Simulation summary

Task: estimate the SevenNet-0 (machine-learned potential) result for the (11-20) Zn3MgO4 surface (space group R3m, No. 160) (slab thickness = 8.1 Å).
Answer: surface energy 1.00 J/m^2

Task: estimate the PBE result for the (010) orthorhombic cadmium diphosphide surface (slab thickness = 11.0 Å).
Answer: surface energy 0.66 J/m^2

Task: estimate the PBEsol result for the (010) lithium zinc germanate surface (space group C2/m, No. 12) (slab thickness = 4.4 Å).
Answer: surface energy 1.41 J/m^2

Q: What does SevenNet-0 (machine-learned potential) give for the (110) surface of B2 CoTi (space group Pm-3m) (10.5 Å film)?
A: The surface energy is 1.41 J/m^2.

Q: What does PBEsol give for the (010) surface of Pb3S2Se (space group Immm) (6.0 Å film)?
A: The surface energy is 0.18 J/m^2.

Task: estimate the PET-OMat-S (machine-learned potential) result for the (010) MoWTa surface (space group Fmm2, No. 42) (slab thickness = 4.6 Å).
Answer: surface energy 2.68 J/m^2

Q: What does Tersoff (force field) give for the (110) zinc-blende gallium nitride surface (slab thickness = 9.5 Å)?
A: The surface energy is 2.04 J/m^2.

Task: estimate the rigid-ion Morse (force field) result for the (001) lithium aluminate surface (space group P41212, No. 92) (slab thickness = 9.4 Å).
Answer: surface energy 2.00 J/m^2

Q: What does MACE-MPA-0 (machine-learned potential) give for the (001) CoIrGe2 surface (space group P21, No. 4) (slab thickness = 9.6 Å)?
A: The surface energy is 1.13 J/m^2.

When Ag (Fm-3m) is measured, the mean surface energy is 1.14 J/m² (crystal-vapor).
Task: estimate the PBE result for the (0001) surface of 4H-Ag (space group P63/mmc) (4.8 Å film).
Answer: surface energy 0.73 J/m^2

Task: estimate the PBEsol result for the (11-20) Al2BAs3 surface (space group P3m1, No. 156) (slab thickness = 5.7 Å).
Answer: surface energy 0.59 J/m^2

Task: estimate the LDA result for the (010) SnVNb2 surface (space group Ama2, No. 40) (slab thickness = 11.0 Å) (remark: doubtful: it includes the strain energy of another functional's geometry).
Answer: surface energy 2.45 J/m^2

Task: estimate the WC result for the (100) surface of ScNbSi2 (space group Pmn21) (7.4 Å film) (remark: doubtful: it includes the strain energy of another functional's geometry).
Answer: surface energy 1.99 J/m^2

Q: What does LDA give for the (10-10) surface of MoAl5 (space group P6322) (12.7 Å film) (remark: doubtful: it includes the strain energy of another functional's geometry)?
A: The surface energy is 2.22 J/m^2.

In the lab, ZrC (Fm-3m) shows a mean surface energy of 0.9 J/m².
Task: estimate the PET-MAD-S 1.6 (machine-learned potential) result for the (110) rock-salt zirconium carbide surface (space group Fm-3m, No. 225) (slab thickness = 11.6 Å).
Answer: surface energy 3.48 J/m^2

Task: estimate the vdW-DF result for the (0001) ilmenite lithium niobate surface (slab thickness = 4.6 Å) (remark: doubtful: it includes the strain energy of another functional's geometry).
Answer: surface energy 0.52 J/m^2

Q: What does PET-OMat-S (machine-learned potential) give for the (11-20) surface of Sr2N (space group R-3m) (3.8 Å film)?
A: The surface energy is 0.30 J/m^2.

Q: What does PBE give for the (001) B1 hafnium nitride surface (slab thickness = 15.9 Å)?
A: The surface energy is 1.48 J/m^2.

Q: What does r2SCAN give for the (10-10) hexagonal cadmium telluride surface (slab thickness = 4.0 Å)?
A: The surface energy is 0.22 J/m^2.

Task: estimate the RPBE result for the (100) Al5PAs4 surface (space group Imm2, No. 44) (slab thickness = 4.0 Å) (remark: doubtful: it includes the strain energy of another functional's geometry).
Answer: surface energy 0.55 J/m^2

Task: estimate the PET-MAD-S 1.6 (machine-learned potential) result for the (010) aluminum tantalate surface (space group Pbcn, No. 60) (slab thickness = 11.3 Å).
Answer: surface energy 1.40 J/m^2

Q: What does MEAM (force field) give for the (110) manganese surface (space group Fm-3m, No. 225) (slab thickness = 12.4 Å)?
A: The surface energy is 1.52 J/m^2.

Task: estimate the r2SCAN result for the (101) Cr2BaAs2 surface (space group I4/mmm, No. 139) (slab thickness = 7.6 Å) (remark: not the ground state; doubtful: it includes the strain energy of another functional's geometry).
Answer: surface energy 1.16 J/m^2

Task: estimate the WC result for the (001) Co2GeSi surface (space group P21, No. 4) (slab thickness = 9.0 Å).
Answer: surface energy 2.24 J/m^2